Calculated properties

r2SCAN meta-GGA predicts that ZrO$_{2}$ in the polar orthorhombic (Pca2₁) phase with anion-site N (3.12%) and compensating vacancies on 1.56% of the O sites (Zr$_{32}$O$_{61}$N$_{2}$ cell, zero applied stress, homogeneous P reversal with polar → spacer and spacer → polar layer transformation) (remark: not checked against measurements) has a ΔE$_{sw}$ (switching barrier) of 47.5 meV per formula unit, an energy difference between the reversed and initial states at fixed dopant positions of 32.4 meV per formula unit and a c-axis spontaneous polarization, half the polarization change on switching of 48.6 μC/cm2.
r2SCAN+rVV10 predicts that Mg/Zr co-substituted wurtzite AlN with cation-site fractions of 25% Mg and 25% Zr (σ = 0, Al$_{24}$Mg$_{12}$Zr$_{12}$N$_{48}$ SQS (one configuration), homogeneous P reversal, wurtzite → h-BN-like → inverted wurtzite) (remark: not checked against measurements) has a ΔE$_{sw}$ (switching barrier) of 46.5 meV per formula unit, an energy difference between the reversed and initial states at fixed dopant positions of -2.4 meV per formula unit and a c-axis spontaneous polarization, half the polarization change on switching of 99.2 μC/cm2.
r2SCAN meta-GGA predicts that the polar Pca2₁ phase of Hf$_{0.5}$Zr$_{0.5}$O$_{2}$ with 12.5 cat.% Y and 12.5 cat.% Ta (stress-free boundary conditions, one quasirandom Hf$_{12}$Zr$_{12}$Y$_{4}$Ta$_{4}$O$_{64}$ simulation cell, whole-cell polarization switching that swaps polar and spacer layers) (remark: not checked against measurements; another path to the same state is lower) has a ΔE$_{sw}$ (switching barrier) of 44.0 meV per formula unit.
r2SCAN+rVV10 predicts that wurtzite AlN doped with 50% Lu on the cation sites (zero stress, one Al$_{24}$Lu$_{24}$N$_{48}$ SQS supercell, best unconstrained minimum-energy path found for switching 48 f.u.) (remark: not checked against measurements) has a ΔE$_{sw}$ (switching barrier) of 43.7 meV per formula unit.
r2SCAN+rVV10 gives polar orthorhombic (Pca21) HfO2 with Ce on 6.25% of the cation sites ((001) film at -2% biaxial strain, one quasi-random Hf30Ce2O64 cell, uniform polarization reversal with oxygen crossing the cation planes, through Pbcm) (remark: not checked against measurements) a ΔE$_{sw}$ (switching barrier) of 140.1 meV per formula unit, an energy difference between the reversed and initial states at fixed dopant positions of -0.1 meV per formula unit and a c-axis spontaneous polarization, half the polarization change on switching of 68.5 μC/cm2.
DFT-LDA gives Mg/Zr co-substituted wurtzite GaN with cation-site fractions of 4.17% Mg and 4.17% Zr (zero stress, one Ga$_{44}$Mg$_{2}$Zr$_{2}$N$_{48}$ SQS supercell, best unconstrained minimum-energy path found for switching 48 f.u.) (remark: not checked against measurements) a ΔE$_{sw}$ (switching barrier) of 114.4 meV per formula unit.
DFT-LDA predicts that Pca2₁ ZrO$_{2}$ with 6.25% Sc on cation sites, compensated by vacancies on 1.56% of O sites (ε = 0% (biaxial), (111) film, Zr$_{30}$Sc$_{2}$O$_{63}$ SQS supercell, uniform P reversal along the tetragonal-mediated path) (remark: not checked against measurements) has a ΔE$_{sw}$ (switching barrier) of 26.1 meV per formula unit, an energy difference between the reversed and initial states at fixed dopant positions of 3.9 meV per formula unit and a c-axis spontaneous polarization, half the polarization change on switching of 51.9 μC/cm2.
HSE06 on r2SCAN+rVV10 geometries predicts that the polar Pca2₁ phase of HfO$_{2}$ with 6.25 cat.% Lu and 6.25 cat.% Nb (zero stress, one Hf$_{28}$Lu$_{2}$Nb$_{2}$O$_{64}$ SQS supercell, best unconstrained minimum-energy path found for switching 32 f.u.) (remark: not checked against measurements) has a ΔE$_{sw}$ (switching barrier) of 66.9 meV per formula unit.
DFT-LDA gives the polar Pca2₁ phase of HfO$_{2}$ with 6.25 cat.% In and 6.25 cat.% Ta (zero stress, one Hf$_{28}$In$_{2}$Ta$_{2}$O$_{64}$ SQS supercell, best unconstrained minimum-energy path found for switching 32 f.u.) (remark: not checked against measurements) a ΔE$_{sw}$ (switching barrier) of 56.5 meV per formula unit.
DFT (PBEsol) predicts that Pca2₁ HfO$_{2}$ with 12.5% Al on cation sites, compensated by vacancies on 3.12% of O sites (zero stress, one Hf$_{28}$Al$_{4}$O$_{62}$ SQS supercell, best unconstrained minimum-energy path found for switching 32 f.u.) (remark: not checked against measurements; a more distorted form of the stress-free polar phase is lower) has a ΔE$_{sw}$ (switching barrier) of 69.2 meV per formula unit.
r2SCAN meta-GGA predicts that Pca2₁ ZrO$_{2}$ with 18.8% Sb on cation sites, compensated by vacancies on 4.69% of O sites (0 GPa, one Zr$_{26}$Sb$_{6}$O$_{61}$ quasirandom supercell, spatially uniform +P to −P switching, cross-plane oxygen motion through Pbcm) (remark: not checked against measurements) has a ΔE$_{sw}$ (switching barrier) of 161.3 meV per formula unit, an energy difference between the reversed and initial states at fixed dopant positions of 57.2 meV per formula unit and a c-axis spontaneous polarization, half the polarization change on switching of 74.3 μC/cm2.
DFT (PBEsol) gives wurtzite Al$_{0.67}$Sc$_{0.33}$N doped with 8.33% B on the cation sites (ε = -2% (biaxial), (0001) film, Al$_{28}$Sc$_{16}$B$_{4}$N$_{48}$ SQS supercell, collective wurtzite-to-wurtzite inversion via the layered-hexagonal geometry) (remark: not checked against measurements) a ΔE$_{sw}$ (switching barrier) of 252.6 meV per formula unit and an energy difference between the reversed and initial states at fixed dopant positions of 14.2 meV per formula unit.